La2NiO4 [Fmmm] ((110)-plane biaxial strain: +2.4%) was studied in PBEsol, where its a-axis length equals 5.271 angstrom, its unit cell dimension b equals 5.542 angstrom, its cell length c equals 12.71 angstrom, its ρ_calc equals 7.164 g/cc, its mean nearest-neighbour distance equals 2.143 angstrom and its shortest Ni–X distance (X in the first shell) equals 1.912 angstrom. Measurements on unstrained La2NiO4 (Fmmm) find a density of 7.02 g/cm³ (powder, 298 K, from literature cell parameters, X-ray density).